monoclinic Cu₂SiS₃ (space group No. 9), point defect Sᵢ, growth conditions giving the lowest defect formation energy
functional: r²SCAN with HSE06 band edges
remark: further charges may be stable
formation energy with Fermi level at valence band top (charge 0): 3.10 eV
formation energy with Fermi level at valence band top (charge -1): 5.04 eV
formation energy with Fermi level at valence band top (charge -2): 6.81 eV

Cu₂Al₂TeS₃ (space group No. 5), substitutional vanadium on the copper site, growth conditions giving the lowest defect formation energy
functional: r²SCAN with HSE06 band edges
formation energy with Fermi level at valence band top (charge +2): -0.11 eV
formation energy with Fermi level at valence band top (charge +1): 0.11 eV
formation energy with Fermi level at valence band top (charge 0): 1.79 eV
formation energy with Fermi level at valence band top (charge -1): 3.94 eV
formation energy with Fermi level at valence band top (charge -2): 6.71 eV

CaO (calcium oxide), point defect Ce_{Ca}, growth conditions giving the lowest defect formation energy
functional: r²SCAN with HSE06 band edges
remark: further charges may be stable
formation energy with Fermi level at valence band top (charge +2): -6.59 eV
formation energy with Fermi level at valence band top (charge +1): -3.81 eV

SnS₂ (tin disulfide) (space group No. 166), point defect Cl_{S}, 6c site (0, 0, 0.36), most favorable growth conditions for this defect
functional: r²SCAN+rVV10 with HSE06 band edges
remark: further charges may be stable
formation energy with Fermi level at valence band top (charge +1): -1.14 eV

AgHg₂InSe₄ (space group No. 8), point defect V_{Se}, at (0.82, 0, 0.81) on Wyckoff site 2a, growth optimized to form this defect
functional: r²SCAN+rVV10 with HSE06 band edges
formation energy with Fermi level at valence band top (charge +2): 0.60 eV
formation energy with Fermi level at valence band top (charge 0): 0.43 eV
formation energy with Fermi level at valence band top (charge -1): 1.27 eV

BiRuSe (space group No. 14), point defect Hᵢ, growth conditions giving the lowest defect formation energy
functional: r²SCAN with HSE06 band edges
formation energy with Fermi level at valence band top (charge +1): 0.73 eV
formation energy with Fermi level at valence band top (charge 0): 1.67 eV

KNaSmTaO5 (space group P4/nmm), Na vacancy, in the growth that favours it most
functional: r²SCAN with HSE06 band edges
formation energy with Fermi level at valence band top (charge +3): 0.21 eV
formation energy with Fermi level at valence band top (charge +2): 0.57 eV
formation energy with Fermi level at valence band top (charge 0): 1.98 eV
formation energy with Fermi level at valence band top (charge -1): 3.12 eV

MgS (space group R3m), Al on Mg's site, site 3a at 0 0 0.22, in the growth that favours it most
functional: r²SCAN with HSE06 band edges
remark: further charges may be stable
formation energy with Fermi level at valence band top (charge +1): -2.76 eV
formation energy with Fermi level at valence band top (charge -1): 5.82 eV

double perovskite Cs₂NaScF₆, point defect V_{F}, growth conditions giving the lowest defect formation energy
functional: r²SCAN with HSE06 band edges
formation energy with Fermi level at valence band top (charge +1): -5.97 eV
formation energy with Fermi level at valence band top (charge 0): 0.83 eV
formation energy with Fermi level at valence band top (charge -1): 9.57 eV

Er3CuSnS7 (space group P63), Mg on Cu's site, in the growth that favours it most
functional: r²SCAN with HSE06 band edges
remark: further charges may be stable
formation energy with Fermi level at valence band top (charge +1): -0.29 eV
formation energy with Fermi level at valence band top (charge -1): 3.84 eV

PbTi₂O₆ (space group No. 12), point defect Oᵢ, reservoirs: phases into which the host would decompose
functional: r²SCAN with HSE06 band edges
formation energy with Fermi level at valence band top (charge +4): -2.89 eV
formation energy with Fermi level at valence band top (charge +3): -2.49 eV
formation energy with Fermi level at valence band top (charge +2): -1.32 eV
formation energy with Fermi level at valence band top (charge +1): -0.08 eV
formation energy with Fermi level at valence band top (charge 0): 1.76 eV
formation energy with Fermi level at valence band top (charge -1): 4.21 eV

SrTaF₇ (space group No. 11), point defect Hᵢ, growth conditions giving the lowest defect formation energy
functional: r²SCAN with HSE06 band edges
formation energy with Fermi level at valence band top (charge +1): -3.57 eV
formation energy with Fermi level at valence band top (charge 0): 3.32 eV
formation energy with Fermi level at valence band top (charge -1): 8.22 eV

BaGe₂P₂ (space group No. 105), point defect Se_{P}, growth conditions giving the lowest defect formation energy
functional: r²SCAN with HSE06 band edges
formation energy with Fermi level at valence band top (charge +1): 0.69 eV
formation energy with Fermi level at valence band top (charge 0): 1.93 eV

BaSr2O3 (space group P-3m1), Li on Sr's site, in the growth that favours it most
functional: r²SCAN with HSE06 band edges
remark: further charges may be stable
formation energy with Fermi level at valence band top (charge +1): 1.48 eV
formation energy with Fermi level at valence band top (charge 0): 1.85 eV
formation energy with Fermi level at valence band top (charge -1): 2.85 eV

PrOBr (praseodymium oxybromide) (space group No. 129), point defect Zr_{Pr}, growth conditions giving the lowest defect formation energy
functional: r²SCAN+rVV10 with HSE06 band edges
formation energy with Fermi level at valence band top (charge +1): -3.03 eV
formation energy with Fermi level at valence band top (charge 0): 1.01 eV
formation energy with Fermi level at valence band top (charge -1): 6.54 eV

T2-MgAl2C2 (space group P-3m1), Sc on Mg's site, in the growth that favours it most
functional: r²SCAN with HSE06 band edges
remark: further charges may be stable
formation energy with Fermi level at valence band top (charge +1): -0.66 eV
formation energy with Fermi level at valence band top (charge 0): 1.18 eV
formation energy with Fermi level at valence band top (charge -1): 4.12 eV